Simulation summary

Task: estimate the r²SCAN result for an In atom (neighbours O at 2.05, 2.06, 2.13, 2.18 and 2.30 Å; nearest metal Zn at 3.12 Å; 4.36 Å from the defect) at interstitial H (charge 0; as H on metal; nearest metals Zn at 1.8 Å, Zn at 1.9 Å, Ga at 2.5 Å, Zn at 2.8 Å and Ga at 3.2 Å) in amorphous phase of InGaZnO₄ (3 K/ps quench) (remark: a learned potential made the glass; the structure isn't a minimum in HSE06; this method's Ga and In couplings were 30 to 70% too small in two measured radicals; the isotropic part lacks core polarization; this form is never the stable one in HSE06).
Answer: ¹¹⁵In hyperfine tensor average (A_xx + A_yy + A_zz)/3 -66.4 MHz, smallest-magnitude principal value of the ¹¹⁵In hyperfine tensor -60.6 MHz, intermediate-magnitude principal value of the ¹¹⁵In hyperfine tensor -68.7 MHz and largest-magnitude principal value of the ¹¹⁵In hyperfine tensor -70.0 MHz

Q: What does r²SCAN give for C on O's site in monoclinic HfO2 in P21/c (on the O site with 3 Hf neighbours at a mean 2.08 Å, net spin 0 μB at charge +2 and 1 μB at charge +1, in a metastable form at charge +2) (remark: one charge is never the lowest (negative U); the spin is unsure; a lower electronic state was found; the host also self-traps holes; such values missed their lab check)?
A: The luminescence band width at 0 K for capture of a hole by the defect with charge +1 is 0.53 eV.

Task: estimate the HSE06-D3(BJ)//r²SCAN+rVV10 with a CCSD(T) cluster correction result for the etch step (*Si)2SiCl2 + HF(g) → (*Si)SiCl2F + *SiH (HF breaking the Si-Si back bond; once the site has reacted with 1 Cl2) on (2×1) Si(100) with one chlorine atom chemisorbed on each atom of the surface dimers (1.18 nm² cell) (remark: not checked against measurements; includes the strain of a crowded layer).
Answer: reactant adsorption energy (negative if bound) -0.13 eV and energy of reaction (infinitely separated reactants to product) -1.79 eV

Task: estimate the ωB97X-D3(BJ) result for the transition structure for gas-phase silyl-group transfer between SiH₃N(CH₃)₂ and SiHCl₃ to form SiH₃SiCl₃ and HN(CH₃)₂ (singlet path, step 1 of 2).
Answer: magnitude of the imaginary vibrational frequency 70 cm-1, r_Si–Cl (extra reactant–reactant bond) 3.11 Å, MBO(Si–Cl) for the additional bond between reactants 1 and 2 0.12 and sum of Hirshfeld atomic charges Σq over the fragment from reactant 1 0.51 e

Q: What does transition-state theory on optB88-vdW//r²SCAN+rVV10 give for MoO2Cl2 adsorbed on a full inhibitor layer of aniline (bound by aniline → C6H6N* + H*; 1.4 per nm²), less one molecule per cell, on dried a-SiO₂ substrate with strained Si exposed at the surface and free OH at 1.4 groups/nm² (1.45 nm² cell) (remark: not checked against measurements; one patch of a glass that a learned potential made; the slab has a lower form; with estimated vibrations)?
A: The Arrhenius parameter E_a of molecular desorption at 400 °C is 0.76 eV, the log10 of the molecular desorption rate constant in s⁻¹ at 250 °C is 9.9, the log10 of the molecular desorption rate constant in s⁻¹ at 400 °C is 11.6 and the log10 of the molecular desorption rate constant in s⁻¹ at 550 °C is 12.6.

Q: What does ωB97M-V//ωB97X-D3(BJ) give for gaseous WBr⁻ (quintet, anion of: tungsten monobromide) (remark: a ground state's spin is unsure)?
A: The spin-state splitting E_el(septet) − E_el(quintet) is 0.37 eV.

Task: estimate the HISS result for interstitial H in amorphous In-Zn oxide (In:Zn = 1:1) (mean over sites) (remark: a learned potential made the glass; not checked against measurements; leaves out levels buried in the valence band, so may be too shallow; some of its traps are shallow in r2SCAN, and may ionise in a larger cell).
Answer: filled Kohn-Sham defect level relative to the conduction band minimum (charge -1, as a hydroxyl beside two trapped electrons) -0.99 eV

Q: What does PBE0-D3(BJ) give for the gas-phase reaction Sc(acac)3 → Sc(CH3C(O)CHCO)(acac)2 + CH3 (acac: acetylacetonate) (remark: not checked against measurements)?
A: The ΔH_rxn at 298 K is 377.7 kJ mol⁻¹ and the entropy change of the reaction at 298 K and 1 bar is 182 J/(mol K).

Task: estimate the optB88-vdW//rev-vdW-DF2 result for the reaction cyclo[C(CH)CCHCHCH]* → cyclo[C(CH)CCCHCH]* + H* on Si-terminated PtSi(011) (axes b < a < c) (remark: not checked against measurements).
Answer: reaction energy at infinite separation of the adsorbed species 0.59 eV

Task: estimate the LDA result for wurtzite AlN containing 50 at.% gallium relative to total cations (stress-free, one quasi-random Al24Ga24N48 cell).
Answer: open-circuit longitudinal sound velocity along the c axis 9.24 km s⁻¹

Task: estimate the a collision-limit estimate on r²SCAN-D4//PBE0-D3(BJ) result for the gas-phase reaction TaCl4(OiPr) → TaCl3(OiPr) + Cl (remark: not checked against measurements).
Answer: log10 of the upper-bound first-order rate constant (s⁻¹) in the high-pressure limit at 200 °C -25.2, log10 of the upper-bound first-order rate constant (s⁻¹) in the high-pressure limit at 300 °C -17.8 and log10 of the upper-bound first-order rate constant (s⁻¹) in the high-pressure limit at 400 °C -12.5

Task: estimate the r²SCAN result for an In atom (bonded to 5 O; 2.82 Å from the defect) at interstitial H (charge -1; as H on metal; nearest metals In at 2.0 Å, In at 2.0 Å, In at 2.6 Å, In at 2.8 Å and In at 3.4 Å) in amorphous In2O3 (remark: such values missed their lab check, which had only other elements; a learned potential made the glass; usually not the lowest form at this charge).
Answer: ¹¹⁵In quadrupolar coupling constant C_Q -295 MHz and quadrupolar asymmetry parameter η_Q 0.48

Task: estimate the transition-state theory on PBEsol with r²SCAN+rVV10's prefactor result for a single Ru adatom on Mo(110) with Zn in a quarter of its top layer (remark: not checked against measurements; the added element's arrangement is assumed).
Answer: rate constant k_hop(25 °C) per path, easiest direction 3.4e-09 s⁻¹, rate constant k_hop(100 °C) per path, easiest direction 4.9e-05 s⁻¹, rate constant k_hop(250 °C) per path, easiest direction 2.7 s⁻¹ and rate constant k_hop(400 °C) per path, easiest direction 1200 s⁻¹

Task: estimate the r²SCAN result for an O atom (bonded to 2 In and 1 Ga; 1.49 Å from the defect) at interstitial H (charge -1; as a hydroxyl; nearest metals In at 2.5 Å, In at 2.7 Å, Ga at 2.8 Å, In at 2.8 Å and In at 2.9 Å) in amorphous oxide with a metal composition of In:Ga:Zn = 2:2:1 (remark: such values missed their lab check; a learned potential made the glass; metals trap two of the electrons, and in HSE06 such forms are almost never as stable as charge +1).
Answer: ¹⁷O C_Q 3.28 MHz and quadrupolar asymmetry parameter η_Q 0.84

Task: estimate the LAK ΔSCF on r²SCAN geometries result for an O atom (neighbours Ga at 1.85 Å (which has 4 O), Zn at 1.98 Å (5 O), In at 2.07 Å (4 O)) in amorphous oxide with a metal composition of In:Ga:Zn = 2:3:1 (defect-free, quenched sample 2) (remark: not checked against measurements; a learned potential made the glass).
Answer: O 1s core-level binding energy shift relative to the O average in the defect-free film 0.66 eV

Task: estimate the r²SCAN result for Si-terminated MnP-type NiSi(001) with a flat, clean surface (cut with its top layer 0.59 Å above the next (Ni) layer, 103 Å² surface cell) (remark: the bare face reconstructs in this cell).
Answer: surface interlayer relaxation Δd_12/d_0 (negative for contraction) -33.1 %

Task: estimate the PBEsol result for the fcc Cu(111) / 4 atomic planes of rock-salt ZrN(001) / fcc Cu(111) junction (listed from the bottom up, matched at 15:8:15 surface cells, strained by up to 1.7%, close-packed rows parallel, the two leads aligned) (remark: the same calculation in r2SCAN missed its lab check; an idealized interface).
Answer: W_a of the upper Cu/ZrN interface 1.65 J m-2

Task: estimate the HSE06 on r²SCAN geometries result for an O atom (bonded to 2 Ga and 1 Zn; 3.74 Å from the defect) at an O vacancy holding one H (charge +1; as H on metal; the missing O was bonded to 3 Ga; nearest metals Ga at 1.8 Å, Ga at 2.0 Å, Ga at 2.3 Å, Ga at 3.3 Å and Zn at 3.4 Å) in gallium zinc oxide (amorphous, 2 Ga per 1 Zn) (remark: such values missed their lab check; a learned potential made the glass; the sign means little, as η is near 1).
Answer: ¹⁷O C_Q -4.63 MHz

Task: estimate the optB88-vdW//rev-vdW-DF2 result for the reaction CH3C(C)CC(CH)CH2* → CH2C(C)CC(CH)CH2* + H* on Ru(10-15) (remark: the same calculation in rev-vdW-DF2 missed its lab check).
Answer: E_TS − E_IS, with the adsorbed reactant as initial state 0.41 eV

Task: estimate the harmonic transition-state theory on rev-vdW-DF2 result for dissociation of adsorbed CH₂ into adsorbed CH and an adsorbed H atom on Si-terminated MnP-type RhSi(011) (axes b < a < c) (remark: this method missed its lab check on barriers).
Answer: log10 of the forward rate constant in s⁻¹ at 200 °C 0.3, log10 of the forward rate constant in s⁻¹ at 300 °C 2.5, log10 of the forward rate constant in s⁻¹ at 400 °C 4.1 and log10 k_b (s⁻¹ per site, unit coverages) at 300 °C 8.2

Q: What does r²SCAN on HSE06 geometries give for a pair made of the oxygen vacancy and interstitial hydrogen (V_O–Hᵢ) in hafnon (HfSiO₄) (charge 0, spin 1/2, about Cs symmetry, nucleus: Si with 1 H at 1.47 Å and 3 O at 1.62 Å, 3.18 Å from the atom with the most spin) (remark: this charge is never the stable one)?
A: The Voronoi spin population of the atom is 0.060 electrons.

Task: estimate the rev-vdW-DF2 result for the decomposition of surface-bound CH₃CH₂CH₃ to surface-bound CH₃CH₂CH₂ and hydrogen adatom on Ir(111) (remark: not checked against measurements).
Answer: reaction energy at infinite separation of the adsorbed species -0.08 eV

Task: estimate the r²SCAN+rVV10 on r²SCAN geometries result for interstitial Au in a-Si:H with 10 at.% H (charge 0, mean over cells' lowest sites) (remark: not checked against measurements; a learned potential made the glass; charge or spin leaves the guest in some cells; the glass settled further in some cells).
Answer: insertion energy relative to bulk Au -0.16 eV and E_sol vs. isolated Au atom -3.98 eV

Task: estimate the r²SCAN+rVV10 result for wurtzite ZnO containing 4.17 at.% cadmium relative to total cations (stress-free, one quasi-random Zn46Cd2O48 cell).
Answer: crystal density 5.835 g/cm^3, effective polar phonon wavenumber perpendicular to c 402 cm-1 and effective polar phonon frequency along the c axis 380 cm-1